Simulation summary

[binary-encounter-Bethe (BEB) theory on Hartree-Fock orbitals with an ωB97M-V threshold] gaseous Pt(CO)3(PH3), name: tricarbonyl(phosphine)platinum (remark: not checked against measurements; Hartree-Fock's electronic state may differ from DFT's): total electron-impact ionization cross section at 70 eV = 17.3 Å², total electron-impact ionization cross section at 100 eV = 17.3 Å², total electron-impact ionization cross section at 200 eV = 14.4 Å², total electron-impact ionization cross section at 500 eV = 8.78 Å², total electron-impact ionization cross section at 1000 eV = 5.41 Å²
[optB86b-vdW] parallel bilayer of BN midway between Ab Bc and Ab Ca stacking, 1 GPa pressure applied perpendicular to the layers, first letter is the lowest site, anion sites in capitals (remark: not checked against measurements; sensitive to the choice of valence shells): energy (enthalpy) relative to Ab Bc stacking = 5.70 meV per unit cell, interlayer spacing between the facing atomic planes = 3.220 Å
[ωB97M-V//ωB97X-D3(BJ)] gas-phase release of a singly charged bromine cation from TiBr3⁺ to form TiBr2 (remark: not checked against measurements; unsure, as CCSD(T) disagrees): dissociation energy at 0 K = 6.31 eV
[scalar-relativistic CCSD(T)] free pair of neutral chromium and strontium atoms, lowest state found, referenced to the free atoms (remark: not checked against measurements): interaction energy (1.4 Å apart) = 21.90 eV, interaction energy (1.6 Å apart) = 10.15 eV, interaction energy (2 Å apart) = 3.317 eV, interaction energy (2.2 Å apart) = 1.741 eV, interaction energy (2.4 Å apart) = 0.753 eV, interaction energy (2.6 Å apart) = 0.157 eV